Relaxed structures from a DFT study of interstitial Zn at the Ga core of the 30° Shockley partial in GaSb (F-43m)

They can include metastable forms and reference structures, such as a clean host or a free molecule. Learned potentials proposed many of the starting structures, and made any amorphous part.

The defect in the perfect supercell (Ga288Sb288Zn, charge +1, net moment 1 μB), relaxed in r2SCAN:
577
Lattice="22.5373 -21.2484 0 22.5373 21.2484 0 0 0 17.3492" pbc="T T T"
Sb 22.54 -18.589 0.001
Ga 25.045 -17.706 0.001
Sb 25.041 -15.052 0.001
Sb 17.53 -15.046 0
Ga 20.034 -14.162 0.001
Ga 27.545 -14.168 0.001
Sb 12.521 -11.508 -0.001
Sb 20.032 -11.507 0
Sb 27.541 -11.513 0.001
Ga 15.025 -10.622 0
Ga 22.536 -10.623 0.001
Ga 30.044 -10.629 0.003
Sb 15.025 -7.967 0
Sb 22.534 -7.968 0.001
Sb 30.038 -7.972 0.003
Ga 10.019 -7.084 0
Ga 17.528 -7.081 0
Ga 25.036 -7.083 0.001
Ga 32.539 -7.088 0.012
Sb 10.019 -4.429 0
Sb 17.528 -4.426 0
Sb 25.035 -4.428 0.001
Sb 32.522 -4.431 0.01
Sb 40.08 -4.43 0.019
Ga 5.021 -3.541 0.002
Ga 12.522 -3.543 0.001
Ga 20.03 -3.541 0
Ga 27.535 -3.54 0.003
Sb 5.012 -0.886 0.001
Sb 12.521 -0.888 0.001
Sb 20.032 -0.886 0.001
Sb 27.54 -0.885 0.002
Sb 35.05 -0.854 0.01
Sb 42.576 -0.879 0.004
Ga 0.008 0.005 0.001
Ga 7.516 -0.002 0.001
Ga 15.024 -0.003 0.001
Ga 22.534 0 0.001
Ga 30.041 0.004 0.005
Ga 37.562 0.014 0.011
Sb 7.514 2.653 0.001
Sb 15.025 2.652 0.001
Sb 22.536 2.655 0.001
Sb 30.047 2.658 0.002
Sb 37.562 2.667 0.001
Ga 10.018 3.536 0.001
Ga 17.53 3.532 0.003
Ga 25.039 3.541 0.001
Ga 32.548 3.548 0.002
Ga 40.068 3.549 0.001
Sb 10.015 6.193 0.002
Sb 17.534 6.187 0.007
Sb 25.042 6.196 0.001
Sb 32.553 6.201 0
Ga 12.519 7.074 0.002
Ga 20.036 7.076 0.001
Ga 27.545 7.082 0.001
Ga 35.057 7.086 0
Sb 12.517 9.732 0.005
Sb 20.039 9.733 0.005
Sb 27.548 9.737 0
Ga 15.021 10.61 0.01
Ga 22.543 10.621 0
Ga 30.051 10.625 -0.001
Sb 15.033 13.269 0.021
Sb 22.545 13.278 0.004
Sb 30.052 13.28 -0.001
Ga 17.533 14.164 0.011
Ga 25.05 14.164 0
Sb 25.055 16.82 0.006
Ga 20.045 17.716 0.009
Ga 34.996 -3.498 0.091
Ga 21.288 -17.703 2.169
Sb 28.797 -15.054 2.17
Sb 21.286 -15.048 2.169
Ga 16.277 -14.161 2.169
Ga 23.79 -14.165 2.169
Sb 16.277 -11.507 2.168
Sb 23.787 -11.51 2.17
Sb 31.297 -11.514 2.17
Ga 11.269 -10.624 2.168
Ga 18.781 -10.621 2.169
Ga 26.29 -10.626 2.17
Sb 11.27 -7.969 2.168
Sb 18.78 -7.966 2.169
Sb 26.287 -7.97 2.17
Sb 33.8 -7.974 2.173
Ga 13.774 -7.083 2.169
Ga 21.283 -7.082 2.169
Ga 28.789 -7.084 2.172
Ga 36.301 -7.088 2.178
Sb 6.268 -4.429 2.17
Sb 13.774 -4.428 2.169
Sb 21.281 -4.427 2.169
Sb 28.782 -4.428 2.173
Sb 36.316 -4.431 2.187
Ga 8.771 -3.543 2.17
Ga 16.277 -3.542 2.169
Ga 23.782 -3.54 2.168
Ga 31.28 -3.537 2.181
Ga 38.817 -3.531 2.178
Sb 1.257 -0.884 2.169
Sb 8.767 -0.888 2.169
Sb 16.276 -0.887 2.17
Sb 23.786 -0.885 2.169
Sb 31.295 -0.882 2.173
Sb 38.817 -0.878 2.173
Ga 3.762 0.001 2.169
Ga 11.27 -0.004 2.17
Ga 18.78 -0.004 2.17
Ga 26.288 0.002 2.17
Ga 33.792 0.017 2.181
Ga 41.322 0.008 2.171
Sb 3.758 2.656 2.169
Sb 11.269 2.652 2.17
Sb 18.782 2.651 2.171
Sb 26.291 2.656 2.17
Sb 33.801 2.669 2.173
Sb 41.321 2.662 2.168
Ga 6.263 3.539 2.17
Ga 13.773 3.536 2.17
Ga 21.285 3.538 2.17
Ga 28.793 3.543 2.17
Ga 36.308 3.549 2.171
Sb 13.773 6.193 2.17
Sb 21.287 6.194 2.17
Sb 28.797 6.197 2.169
Sb 36.31 6.202 2.168
Ga 8.763 7.078 2.17
Ga 16.277 7.074 2.171
Ga 23.79 7.081 2.169
Ga 31.299 7.086 2.167
Sb 16.281 9.731 2.173
Sb 23.792 9.737 2.17
Sb 31.302 9.74 2.167
Ga 11.263 10.618 2.172
Ga 18.783 10.62 2.17
Ga 26.297 10.623 2.169
Sb 18.787 13.278 2.175
Sb 26.298 13.278 2.169
Ga 21.292 14.166 2.17
Ga 28.802 14.165 2.168
Sb 21.295 16.822 2.172
Ga 23.799 17.71 2.17
Sb 22.54 -18.589 4.337
Ga 25.045 -17.705 4.337
Sb 25.041 -15.051 4.338
Sb 17.53 -15.047 4.337
Ga 20.034 -14.162 4.337
Ga 27.545 -14.167 4.338
Sb 12.521 -11.508 4.337
Sb 20.032 -11.507 4.338
Sb 27.542 -11.511 4.338
Ga 15.025 -10.622 4.337
Ga 22.536 -10.623 4.338
Ga 30.045 -10.628 4.338
Sb 15.025 -7.967 4.337
Sb 22.534 -7.968 4.338
Sb 30.044 -7.971 4.338
Ga 10.019 -7.085 4.337
Ga 17.529 -7.081 4.338
Ga 25.036 -7.082 4.338
Ga 32.544 -7.083 4.339
Sb 10.022 -4.429 4.337
Sb 17.528 -4.426 4.338
Sb 25.03 -4.427 4.338
Sb 32.546 -4.428 4.34
Sb 40.073 -4.427 4.338
Ga 5.015 -3.541 4.337
Ga 12.524 -3.544 4.338
Ga 20.032 -3.542 4.338
Ga 27.529 -3.539 4.338
Ga 35.045 -3.533 4.337
Sb 5.012 -0.886 4.337
Sb 12.522 -0.888 4.338
Sb 20.032 -0.888 4.338
Sb 27.539 -0.884 4.339
Sb 35.056 -0.878 4.339
Sb 42.576 -0.882 4.337
Ga 0.006 0.005 4.336
Ga 7.516 -0.002 4.338
Ga 15.025 -0.003 4.338
Ga 22.535 -0.001 4.338
Ga 30.04 0.005 4.34
Ga 37.559 0.009 4.338
Sb 7.514 2.653 4.338
Sb 15.025 2.653 4.338
Sb 22.536 2.655 4.338
Sb 30.046 2.659 4.339
Sb 37.563 2.662 4.337
Ga 10.017 3.537 4.338
Ga 17.529 3.536 4.338
Ga 25.039 3.541 4.338
Ga 40.068 3.548 4.337
Ga 32.545 3.554 4.338
Sb 10.016 6.193 4.338
Sb 17.531 6.192 4.338
Sb 25.042 6.196 4.338
Sb 32.551 6.206 4.337
Ga 12.519 7.077 4.338
Ga 20.034 7.08 4.337
Ga 27.545 7.082 4.338
Ga 35.057 7.087 4.337
Sb 12.52 9.734 4.338
Sb 20.037 9.736 4.338
Sb 27.548 9.737 4.337
Ga 15.023 10.618 4.338
Ga 22.541 10.623 4.338
Ga 30.051 10.624 4.337
Sb 15.028 13.276 4.338
Sb 22.543 13.279 4.338
Sb 30.053 13.279 4.336
Ga 17.53 14.166 4.34
Ga 25.047 14.165 4.337
Sb 25.049 16.821 4.337
Ga 20.04 17.712 4.337
Ga 21.289 -17.703 6.505
Sb 28.797 -15.053 6.506
Sb 21.286 -15.048 6.506
Ga 16.277 -14.162 6.505
Ga 23.79 -14.164 6.506
Sb 16.277 -11.507 6.506
Sb 23.787 -11.509 6.507
Sb 31.298 -11.514 6.506
Ga 11.269 -10.624 6.505
Ga 18.781 -10.621 6.506
Ga 26.291 -10.625 6.506
Sb 11.27 -7.97 6.506
Sb 18.78 -7.967 6.507
Sb 26.288 -7.97 6.506
Sb 33.8 -7.974 6.504
Ga 13.774 -7.083 6.506
Ga 21.284 -7.082 6.507
Ga 28.789 -7.084 6.504
Ga 36.301 -7.089 6.499
Sb 6.268 -4.428 6.503
Sb 13.774 -4.428 6.507
Sb 21.281 -4.427 6.508
Sb 28.782 -4.428 6.504
Sb 36.316 -4.432 6.487
Ga 8.771 -3.543 6.504
Ga 16.277 -3.542 6.507
Ga 23.783 -3.54 6.508
Ga 31.28 -3.537 6.497
Ga 38.816 -3.53 6.499
Sb 1.257 -0.884 6.504
Sb 8.767 -0.888 6.506
Sb 16.276 -0.887 6.507
Sb 23.786 -0.885 6.507
Sb 31.294 -0.882 6.507
Sb 38.818 -0.878 6.504
Ga 3.762 0.001 6.505
Ga 11.27 -0.004 6.506
Ga 18.78 -0.004 6.506
Ga 26.288 0.002 6.507
Ga 33.792 0.018 6.496
Ga 41.323 0.008 6.502
Sb 3.758 2.656 6.506
Sb 11.269 2.652 6.506
Sb 18.782 2.65 6.505
Sb 26.29 2.657 6.507
Sb 33.801 2.669 6.503
Sb 41.321 2.662 6.505
Ga 6.263 3.539 6.506
Ga 13.772 3.536 6.506
Ga 21.284 3.539 6.506
Ga 28.793 3.543 6.507
Ga 36.308 3.549 6.503
Sb 13.773 6.193 6.505
Sb 21.287 6.195 6.505
Sb 28.797 6.198 6.506
Sb 36.31 6.202 6.505
Ga 8.763 7.078 6.506
Ga 16.276 7.075 6.505
Ga 23.79 7.081 6.506
Ga 31.299 7.086 6.507
Sb 16.28 9.732 6.503
Sb 23.793 9.737 6.505
Sb 31.302 9.74 6.506
Ga 11.263 10.617 6.503
Ga 18.784 10.619 6.506
Ga 26.297 10.623 6.505
Sb 18.788 13.276 6.503
Sb 26.299 13.278 6.504
Ga 21.292 14.166 6.506
Ga 28.802 14.165 6.505
Sb 21.294 16.822 6.503
Ga 23.799 17.71 6.504
Ga 34.993 -3.495 8.578
Sb 22.54 -18.589 8.673
Ga 25.045 -17.706 8.674
Sb 25.041 -15.051 8.675
Sb 17.529 -15.046 8.674
Ga 20.034 -14.162 8.674
Ga 27.545 -14.168 8.675
Sb 12.521 -11.509 8.674
Sb 20.032 -11.507 8.675
Sb 27.542 -11.512 8.675
Ga 15.025 -10.623 8.674
Ga 22.536 -10.623 8.675
Ga 30.045 -10.628 8.674
Sb 15.025 -7.968 8.675
Sb 22.534 -7.968 8.676
Sb 30.039 -7.971 8.674
Ga 10.019 -7.084 8.674
Ga 17.528 -7.082 8.675
Ga 25.037 -7.083 8.675
Ga 32.541 -7.089 8.666
Sb 10.019 -4.429 8.674
Sb 17.528 -4.426 8.676
Sb 25.035 -4.427 8.675
Sb 32.521 -4.432 8.669
Sb 40.081 -4.431 8.656
Ga 5.021 -3.541 8.671
Ga 12.522 -3.544 8.675
Ga 20.03 -3.542 8.676
Ga 27.536 -3.539 8.675
Sb 5.013 -0.886 8.673
Sb 12.521 -0.888 8.675
Sb 20.032 -0.887 8.676
Sb 27.54 -0.885 8.676
Sb 35.05 -0.853 8.668
Sb 42.576 -0.879 8.67
Ga 0.009 0.005 8.672
Ga 7.516 -0.002 8.674
Ga 15.024 -0.004 8.675
Ga 22.534 0 8.676
Ga 30.041 0.004 8.675
Ga 37.563 0.014 8.665
Sb 7.514 2.654 8.674
Sb 15.025 2.652 8.675
Sb 22.536 2.655 8.675
Sb 30.046 2.658 8.676
Sb 37.562 2.667 8.673
Ga 10.018 3.537 8.675
Ga 17.53 3.531 8.673
Ga 25.039 3.541 8.676
Ga 32.547 3.547 8.674
Ga 40.068 3.548 8.672
Sb 10.016 6.193 8.674
Sb 17.534 6.186 8.669
Sb 25.042 6.196 8.675
Sb 32.552 6.201 8.674
Ga 12.519 7.074 8.673
Ga 20.036 7.076 8.674
Ga 27.545 7.082 8.675
Ga 35.057 7.085 8.674
Sb 12.517 9.732 8.671
Sb 20.039 9.733 8.671
Sb 27.548 9.737 8.674
Ga 15.02 10.61 8.667
Ga 22.544 10.621 8.674
Ga 30.051 10.624 8.674
Sb 15.035 13.269 8.658
Sb 22.546 13.277 8.671
Sb 30.052 13.279 8.674
Ga 17.535 14.162 8.667
Ga 25.051 14.164 8.673
Sb 25.056 16.82 8.667
Ga 20.046 17.717 8.667
Ga 21.291 -17.701 10.841
Sb 28.796 -15.054 10.844
Sb 21.286 -15.047 10.843
Ga 16.276 -14.162 10.842
Ga 23.791 -14.165 10.843
Sb 16.276 -11.507 10.843
Sb 23.787 -11.51 10.844
Sb 31.294 -11.516 10.844
Ga 11.269 -10.623 10.842
Ga 18.78 -10.622 10.844
Ga 26.291 -10.626 10.844
Sb 11.27 -7.969 10.843
Sb 18.779 -7.967 10.844
Sb 26.287 -7.97 10.844
Sb 33.78 -7.979 10.844
Ga 13.773 -7.082 10.843
Ga 21.283 -7.083 10.844
Ga 28.789 -7.084 10.843
Ga 36.285 -7.112 10.807
Sb 6.265 -4.428 10.842
Sb 13.773 -4.427 10.844
Sb 21.282 -4.427 10.844
Sb 28.785 -4.428 10.844
Sb 36.271 -4.399 10.783
Ga 8.769 -3.543 10.843
Ga 16.276 -3.542 10.844
Ga 23.784 -3.541 10.844
Ga 31.282 -3.533 10.842
Ga 38.836 -3.507 10.808
Sb 1.259 -0.882 10.841
Sb 8.766 -0.888 10.843
Sb 16.276 -0.886 10.844
Sb 23.786 -0.886 10.844
Sb 31.293 -0.881 10.845
Sb 38.815 -0.857 10.843
Ga 3.764 0.001 10.842
Ga 11.27 -0.004 10.843
Ga 18.78 -0.003 10.844
Ga 26.288 0.001 10.845
Ga 33.791 0.013 10.842
Ga 41.328 0.013 10.835
Sb 3.759 2.656 10.842
Sb 11.268 2.651 10.843
Sb 18.782 2.653 10.844
Sb 26.291 2.656 10.844
Sb 33.802 2.666 10.843
Sb 41.322 2.666 10.842
Ga 6.263 3.539 10.843
Ga 13.772 3.534 10.843
Ga 21.285 3.538 10.844
Ga 28.793 3.542 10.845
Ga 36.307 3.548 10.842
Sb 13.772 6.191 10.842
Sb 21.288 6.195 10.843
Sb 28.797 6.197 10.844
Sb 36.309 6.202 10.843
Ga 8.762 7.075 10.842
Ga 16.281 7.058 10.838
Ga 23.791 7.08 10.844
Ga 31.3 7.085 10.843
Sb 16.291 9.715 10.823
Sb 23.794 9.736 10.842
Sb 31.303 9.739 10.843
Ga 11.26 10.611 10.836
Ga 18.792 10.611 10.843
Ga 26.298 10.622 10.843
Sb 18.797 13.271 10.826
Sb 26.299 13.278 10.842
Ga 21.302 14.16 10.843
Ga 28.803 14.165 10.842
Sb 21.315 16.817 10.822
Ga 23.817 17.712 10.836
Sb 22.545 -18.581 13.011
Ga 25.051 -17.702 13.012
Sb 17.529 -15.046 13.011
Sb 25.043 -15.048 13.012
Ga 20.034 -14.163 13.012
Ga 27.547 -14.167 13.013
Sb 12.521 -11.508 13.011
Sb 20.031 -11.508 13.012
Sb 27.542 -11.511 13.013
Ga 15.024 -10.622 13.012
Ga 22.535 -10.624 13.012
Ga 30.045 -10.629 13.013
Sb 15.025 -7.967 13.012
Sb 22.533 -7.969 13.013
Sb 30.037 -7.973 13.013
Ga 10.019 -7.083 13.011
Ga 17.528 -7.082 13.012
Ga 25.036 -7.084 13.013
Ga 32.536 -7.087 13.014
Zn 37.575 -5.317 13.005
Sb 10.019 -4.428 13.012
Sb 17.528 -4.426 13.013
Sb 25.035 -4.428 13.013
Sb 32.524 -4.432 13.014
Sb 40.148 -4.399 13.011
Ga 5.017 -3.542 13.011
Ga 12.522 -3.542 13.012
Ga 20.031 -3.542 13.013
Ga 27.535 -3.54 13.013
Ga 35.01 -3.51 13.014
Sb 5.01 -0.888 13.011
Sb 12.521 -0.887 13.012
Sb 20.032 -0.887 13.013
Sb 27.539 -0.885 13.014
Sb 35.052 -0.859 13.013
Sb 42.583 -0.853 13.012
Ga 0.021 0.015 13.011
Ga 7.514 -0.005 13.012
Ga 15.025 -0.002 13.013
Ga 22.535 -0.001 13.013
Ga 30.04 0.004 13.015
Ga 37.559 0.017 13.014
Sb 7.51 2.65 13.012
Sb 15.025 2.654 13.013
Sb 22.536 2.655 13.013
Sb 30.046 2.658 13.013
Sb 37.562 2.668 13.012
Ga 10.014 3.53 13.013
Ga 17.53 3.535 13.013
Ga 25.04 3.54 13.013
Ga 32.548 3.547 13.013
Ga 40.069 3.549 13.011
Sb 10.008 6.185 13.013
Sb 17.532 6.191 13.013
Sb 25.043 6.196 13.013
Sb 32.552 6.201 13.012
Ga 12.513 7.059 13.012
Ga 20.036 7.076 13.012
Ga 27.546 7.082 13.012
Ga 35.056 7.086 13.011
Sb 12.496 9.716 13.013
Sb 20.041 9.734 13.013
Sb 27.549 9.737 13.012
Ga 15.025 10.492 13.012
Ga 22.546 10.619 13.012
Ga 30.052 10.624 13.011
Sb 15.022 13.199 13.013
Sb 22.547 13.275 13.012
Sb 30.053 13.279 13.011
Ga 17.573 14.134 13.013
Ga 25.052 14.164 13.011
Sb 25.05 16.819 13.011
Ga 20.162 17.753 13.011
Ga 21.291 -17.701 15.181
Sb 28.796 -15.055 15.182
Sb 21.286 -15.047 15.181
Ga 16.277 -14.161 15.18
Ga 23.791 -14.165 15.181
Sb 16.276 -11.507 15.18
Sb 23.787 -11.51 15.181
Sb 31.294 -11.517 15.182
Ga 11.269 -10.623 15.18
Ga 18.78 -10.622 15.181
Ga 26.29 -10.626 15.182
Sb 11.27 -7.968 15.18
Sb 18.779 -7.967 15.181
Sb 26.287 -7.971 15.182
Sb 33.779 -7.979 15.185
Ga 13.773 -7.082 15.181
Ga 21.283 -7.082 15.181
Ga 28.788 -7.084 15.183
Ga 36.285 -7.114 15.218
Sb 6.265 -4.428 15.18
Sb 13.773 -4.427 15.181
Sb 21.282 -4.427 15.181
Sb 28.785 -4.429 15.183
Sb 36.276 -4.402 15.238
Ga 8.769 -3.543 15.181
Ga 16.276 -3.541 15.181
Ga 23.784 -3.541 15.181
Ga 31.282 -3.535 15.186
Ga 38.837 -3.508 15.215
Sb 1.258 -0.883 15.181
Sb 8.766 -0.888 15.181
Sb 16.276 -0.886 15.181
Sb 23.786 -0.886 15.182
Sb 31.293 -0.881 15.184
Sb 38.815 -0.858 15.184
Ga 3.764 0.001 15.181
Ga 11.27 -0.004 15.181
Ga 18.78 -0.002 15.181
Ga 26.288 0.001 15.183
Ga 33.791 0.013 15.186
Ga 41.328 0.013 15.188
Sb 3.759 2.656 15.181
Sb 11.268 2.652 15.182
Sb 18.782 2.653 15.182
Sb 26.291 2.656 15.182
Sb 33.803 2.665 15.182
Sb 41.322 2.666 15.18
Ga 6.263 3.538 15.182
Ga 13.772 3.534 15.182
Ga 21.285 3.539 15.181
Ga 28.794 3.542 15.182
Ga 36.307 3.55 15.182
Sb 13.772 6.191 15.183
Sb 21.288 6.195 15.181
Sb 28.797 6.197 15.181
Sb 36.309 6.203 15.18
Ga 8.762 7.075 15.183
Ga 16.28 7.059 15.187
Ga 23.791 7.08 15.181
Ga 31.3 7.085 15.18
Sb 16.29 9.717 15.202
Sb 23.794 9.736 15.182
Sb 31.303 9.74 15.18
Ga 11.26 10.611 15.189
Ga 18.792 10.612 15.182
Ga 26.298 10.622 15.18
Sb 18.796 13.271 15.202
Sb 26.299 13.278 15.18
Ga 21.302 14.161 15.181
Ga 28.803 14.165 15.18
Sb 21.311 16.818 15.202
Ga 23.815 17.71 15.186
